Simulation summary

Calculations on NbRh (Pmma) with DFT (r2SCAN) yield a density of states within about 0.2 eV of the Fermi level of 0.938 states/eV per atom and a mean Fermi velocity of 4.322 10⁵ m/s. With hybrid DFT (HSE06), we obtain for Pd6Si (P4/mmm) (at 4 GPa) a density of states within about 0.2 eV of the Fermi level of 0.310 states/eV per atom. With DFT (LDA), we obtain for Hf3S2Se2Te2 (P3m1) (+5.4% shear strain between [1-100] and [0001]) a density of states within about 0.2 eV of the Fermi level of 0.232 states/eV per atom. With SCAN+rVV10, we obtain for TaNi₇ (P6̄m2) (remark: doubtful: the average over energy may be far from the value at the Fermi level itself, and can even change the other way) a density of states within about 0.2 eV of the Fermi level of 1.403 states/eV per atom. With MS0, we obtain for WZrSiGe₃ (C2) a density of states within about 0.2 eV of the Fermi level of 0.252 states/eV per atom. Calculations on hexagonal YSi₂ (strained +1.12% in shear between [11̄00] and [112̄0]) with AM05 yield a density of states within about 0.2 eV of the Fermi level of 0.579 states/eV per atom and a mean Fermi velocity of 6.980 10⁵ m/s. Calculations on SnPtS₂Te₂ (P2/m) ((001) in-plane biaxial strain of +2.4%) with SCAN yield a density of states within about 0.2 eV of the Fermi level of 0.116 states/eV per atom. Calculations on ZrTi₂C₃ (Immm) (strained +1.2% in shear between [100] and [001]) with DFT (r2SCAN) yield a density of states within about 0.2 eV of the Fermi level of 0.133 states/eV per atom, an energy relative to the unstrained cell of 0.927 meV/atom and a shear stress of 2.227 GPa. With MS-B86bl, we obtain for ZrPtAl (P-62m) (-2% uniaxial strain along [1-100]) (remark: doubtful: the average over energy may be far from the value at the Fermi level itself, and can even change the other way) a density of states within about 0.2 eV of the Fermi level of 0.668 states/eV per atom. With DFT (r2SCAN), we obtain for ZrVW (Imma) a density of states within about 0.2 eV of the Fermi level of 1.197 states/eV per atom. Calculations on Hf₆SnSi (Pm3̄) (with the lattice vectors of Hf₆WSi) with DFT-PBEsol yield a density of states within about 0.2 eV of the Fermi level of 1.126 states/eV per atom, a shear modulus (Hill average) of 55.41 GPa, a Young's modulus (Hill average) of 147.1 GPa, an elastic constant C11 of 275.3 GPa, an elastic constant C12 of 75.75 GPa and an elastic constant C44 of 36.56 GPa. With DFT-PBEsol, we obtain for Ru6CoNi3 (P4mm) (-3.6% biaxial strain in the (001) plane) a density of states within about 0.2 eV of the Fermi level of 1.306 states/eV per atom, a spin polarisation near the Fermi level of -2.85 %, an energy relative to the unstrained cell of 47.05 meV/atom and a mean in-plane stress, positive in tension of -18.34 GPa. With DFT (LDA), we obtain for Mn3Pb (P63/mmc) (at 2 GPa) a density of states within about 0.2 eV of the Fermi level of 1.150 states/eV per atom, a spin polarisation near the Fermi level of -27.15 % and a largest spin moment on one atom of 3.175 μB. With DFT-PBEsol, we obtain for CrSi (P2₁3) ((111) in-plane biaxial strain of +1.5%) (remark: doubtful: the average over energy may be far from the value at the Fermi level itself, and can even change the other way) a density of states within about 0.2 eV of the Fermi level of 1.081 states/eV per atom. With DFT (r2SCAN), we obtain for ScAuIn₅ (P4/mmm) a density of states within about 0.2 eV of the Fermi level of 0.396 states/eV per atom. Calculations on NbSn₂S₃Se₃ (R3) with TASK yield a density of states within about 0.2 eV of the Fermi level of 0.220 states/eV per atom. Calculations on cubic perovskite BaNbO₃ (biaxially strained by +2% in the (110) plane, cell otherwise fixed) with DFT (r2SCAN) yield a density of states within about 0.2 eV of the Fermi level of 0.269 states/eV per atom, an energy relative to the unstrained cell of 13.11 meV/atom and a mean in-plane stress, positive in tension of 7.719 GPa. Calculations on Mn₂PtPdNi₂ (P4/mmm) (under 4 GPa) with MS1 yield a density of states within about 0.2 eV of the Fermi level of 0.520 states/eV per atom, a spin polarisation near the Fermi level of -32.53 % and a largest spin moment on one atom of 3.871 μB. With AM05, we obtain for AuZn5 (Cmmm) a density of states within about 0.2 eV of the Fermi level of 0.266 states/eV per atom. Calculations on Ta2TiSiC4 (P3m1) with r2SCAN+SOC yield a density of states within about 0.2 eV of the Fermi level of 0.453 states/eV per atom. Calculations on CoAl (P2₁3) (with the lattice vectors of PtAl) with DFT (r2SCAN) yield a density of states within about 0.2 eV of the Fermi level of 0.908 states/eV per atom, a spin polarisation near the Fermi level of -72.84 % and a largest spin moment on one atom of 1.302 μB. With hybrid DFT (HSE06), we obtain for BaRh2Sn (P63/mmc) (-3% biaxial strain in the (10-10) plane) a density of states within about 0.2 eV of the Fermi level of 0.307 states/eV per atom, an energy relative to the unstrained cell of 16.04 meV/atom and a mean in-plane stress, positive in tension of -3.695 GPa. With DFT (r2SCAN), we obtain for Fe₄Pt₃Mn (Pmmm) a density of states within about 0.2 eV of the Fermi level of 0.567 states/eV per atom, a spin polarisation near the Fermi level of -46.68 %, a shear modulus (Hill average) of 60.63 GPa, a Young's modulus (Hill average) of 163.9 GPa, a largest spin moment on one atom of 3.879 μB and a Poisson's ratio (Hill average) of 0.352. With BEEF-vdW, we obtain for Hf5Au3 (P4/mmm) (+4.5% shear strain between [110] and [001]) a density of states within about 0.2 eV of the Fermi level of 0.710 states/eV per atom.